DFT results

With r²SCAN + a Boltzmann size-effect model, we obtain for SrAg2Ge2 [I4/mmm] ((111) top surface, current along [1-10], single crystal with fully diffuse surfaces) (remark: not checked against measurements; its bulk resistivity comes from a calculation that missed its lab check) a 295 K resistivity of a square nanowire, 5 nm × 5 nm cross-section of 54.5 μΩ cm, a 295 K resistivity of a square nanowire, 10 nm × 10 nm cross-section of 34.8 μΩ cm and a 295 K resistivity of a square nanowire, 20 nm × 20 nm cross-section of 24.8 μΩ cm.
With r²SCAN+rVV10//rev-vdW-DF2, we obtain for the reaction COH* → CO* + H* on Si-terminated hexagonal MoSi2(10-11) (remark: the same calculation in rev-vdW-DF2 missed its lab check) an activation energy from the adsorbed reactant of 0.88 eV.
Calculations on the gas-phase ion-pair formation e⁻ + Zr(MeCp)2 → Zr(MeCp)⁺ + MeCp⁻ + e⁻ with PBE0-D3(BJ)//ωB97X-D3(BJ) (remark: not checked against measurements) yield a thermochemical reaction threshold ΔE(0 K) of 8.46 eV.
With HSE06 ΔSCF, we obtain for a Si atom (bonded to 4 N at 1.72 to 1.79 Å; 1.4 Å into the amorphous Si3N4 from the interface) in a stack of SiO₂/Si₃N₄ (remark: atoms' shifts narrowly missed their lab check; one small model of the interface; the frozen core made Si's shifts 12% too large in test molecules) a Si 2p BE shift (reference: mean peak position inside the amorphous Si₃N₄ film) of 0.55 eV.